Simulation summary

crystal	system	theory	remark	stable defect charge at EF − EV = 0, with EV that of a-In₃GaZn₂O₈ [e]	stable charge state with the Fermi level at the conduction band minimum of a-In₃GaZn₂O₈ [e]
N_O near the a-HfO₂/a-In₃GaZn₂O₈ interface	site with 1 Ga, 2 In and 1 Zn neighbors in amorphous In₃GaZn₂O₈, 6.4 Å away from interface 1	hybrid DFT (HSE06)	one site in one model; shallow levels aren't counted; includes a wider rearrangement of the stack; a more oxidized form may be more stable; its depth differs with its charge	5	-1